Computed values

Compound, Case, Functional, Remark, Result
(101) face of low cristobalite (SiO2) bearing 4.9 F atoms per nm², "etch step (*O)3SiF + CH3F(g) → (*O)2SiF2 + *OCH3 (CH3F breaking the Si-O back bond), 1.63 nm² surface cell", HSE06-D3(BJ)//r2SCAN+rVV10 with a CCSD(T) cluster correction, r2SCAN+rVV10 missed its lab check on barriers, reaction barrier measured from the adsorbed initial state 2.98 eV; E(TS) − E(separated reactants) 2.75 eV; Ea (reverse) 2.54 eV; ΔE‡_overall (maximum of Ej − Ei with state j after state i) 2.98 eV
otherwise clean Si0.5Ge0.5(001)-2×1 with its in-plane lattice constant fixed to that of Si (strain −2.0%), "reaction SiH2* → SiH* + H* (decomposition of an adsorbed fragment; the group's H moves to a surface Si atom that is two bonds from its site) bridging the two atoms of one dimer (Si and Si), 2.36 nm² surface cell", rev-vdW-DF2//r2SCAN+rVV10, r2SCAN+rVV10 missed its lab check on barriers; one random arrangement of the alloy, activation energy 1.01 eV; energy barrier of the reverse step 0.89 eV
"Si(100)-(2×1), with one H on each dimer atom", "reaction Si-H* + SiH3(NiPr2) → Si-SiH3* + HNiPr2 (ligand exchange on a hydrogen-ended surface), 1.18 nm² cell", rev-vdW-DF2//r2SCAN+rVV10, not checked against measurements, "activation energy with respect to the adsorbed reactant 0.95 eV; apparent activation energy (TS relative to the separated reactants) 0.50 eV; backward barrier from the adsorbed products 0.83 eV; energetic span of the reaction path, desorption included (largest rise from any state to a later one) 0.95 eV"
amorphous Si3N4 with surface densities of 4.3 NH2 and 4.3 NH per nm², "reaction N-H* + BCl3 → N-BCl2* + HCl, 1.16 nm² supercell", ωB97M-V//r2SCAN+rVV10, r2SCAN+rVV10 missed its lab check on barriers; includes a surface proton's move; its edge-sharing tetrahedra may be unusually reactive; one patch of a glass that a learned potential made; the slab has a lower form, energy barrier with respect to the adsorbed state 0.65 eV